Computed values

At the transition-state theory on rev-vdW-DF2//r2SCAN+rVV10 level, HfCl4 adsorbed on a full inhibitor layer of 2,2,6,6-tetramethyl-3,5-heptanedione (enol) (bound by Hthd + OH* → C11H19O2* + H2O; 1.4 per nm²), less one molecule per cell, on amorphous SiO2 surface bearing 4.1 OH groups per nm² (1.45 nm² periodic slab, gas held at 10 Pa) (remark: not checked against measurements; one patch of a glass that a learned potential made; the slab has a lower form; with estimated vibrations) shows a log10 of the equilibrium fractional coverage by the intact molecule, ignoring reactions (250 °C) of -2.0.
According to transition-state theory on optB88-vdW//r2SCAN+rVV10, bis(ethylcyclopentadienyl)ruthenium adsorbed on a full inhibitor layer of chlorotrimethylsilane (bound by SiMe3Cl → SiC3H8Cl* + ½ H2; 1.9 per nm²), less one molecule per cell, on bare Ru(0001) (1.57 nm² cell, gas at 10 Pa) (remark: not checked against measurements; the inhibitors move aside, over an unknown barrier; the reference layer relaxed to a lower form; with estimated vibrations) has a log10 of the equilibrium fractional coverage by the intact molecule, ignoring reactions (250 °C) of 0.0.
According to transition-state theory on optB88-vdW//r2SCAN+rVV10, dicarbonyl(cyclopentadienyl)(ethyl)ruthenium adsorbed on amorphous Si3N4 with 4.3 NH2 and 4.3 NH per nm² (1.16 nm² cell, gas at 10 Pa) (remark: not checked against measurements; one patch of a glass that a learned potential made; the slab has a lower form) has a log10 of the equilibrium fractional coverage by the intact molecule, ignoring reactions (250 °C) of -5.6.
According to transition-state theory on rev-vdW-DF2//r2SCAN+rVV10, AlCl3 adsorbed on a full inhibitor layer of butanethiol (bound by BuSH → C4H9S* + ½ H2; 6.1 per nm²), less one molecule per cell, on clean (111) facet of Cu (1.48 nm² periodic slab, gas held at 10 Pa) (remark: not checked against measurements; the adsorbed precursor has a lower state, perhaps behind a barrier; with estimated vibrations) has a log10 of the equilibrium fractional coverage by the intact molecule, ignoring reactions (250 °C) of -8.3.
According to transition-state theory on rev-vdW-DF2//r2SCAN+rVV10, bis(cyclopentadienyl)dihydridomolybdenum adsorbed on a full inhibitor layer of aniline (bound by aniline → C6H6N* + ½ H2; 2.6 per nm²) on clean (110) facet of Mo (1.54 nm² periodic slab, gas held at 10 Pa) (remark: not checked against measurements; with estimated vibrations) has a log10 of the equilibrium fractional coverage by the intact molecule, ignoring reactions (250 °C) of -7.4.
According to transition-state theory on rev-vdW-DF2//r2SCAN+rVV10, Mo(C6H6)2 adsorbed on a full inhibitor layer of aniline (bound by aniline → C6H6N* + ½ H2; 4.5 per nm²) on clean TiN(100) (1.78 nm² periodic slab, gas held at 10 Pa) (remark: not checked against measurements; a structure isn't fully relaxed; with estimated vibrations) has a log10 of the equilibrium fractional coverage by the intact molecule, ignoring reactions (250 °C) of -8.1.
According to transition-state theory on HSE06-D3(BJ)//r2SCAN+rVV10, tricarbonyl(trimethylenemethane)ruthenium adsorbed on a full inhibitor layer of butylphosphonic acid (bound by BuPO3H2 + OH* → PC4H10O3* + H2O; 4.5 per nm²) on hydroxylated monoclinic ZrO2(-111) facet bearing 4.5 bridging OH groups per square nanometer (1.33 nm² periodic slab, gas held at 10 Pa) (remark: not checked against measurements; the reference layer relaxed to a lower form; with estimated vibrations) has a log10 of the equilibrium fractional coverage by the intact molecule, ignoring reactions (250 °C) of -8.8.
At the transition-state theory on rev-vdW-DF2//r2SCAN+rVV10 level, tetrakis(tert-butoxo)hafnium adsorbed on a full inhibitor layer of acetylacetone (enol) (bound by Hacac + OH* → C5H7O2* + H2O; 3.3 per nm²), less one molecule per cell, on amorphous HfO2 surface bearing 6.7 OH groups per nm² (1.19 nm² periodic slab, gas held at 10 Pa) (remark: not checked against measurements; crowded by its periodic images; one patch of a glass that a learned potential made; with estimated vibrations) shows a log10 of the equilibrium fractional coverage by the intact molecule, ignoring reactions (250 °C) of -10.6.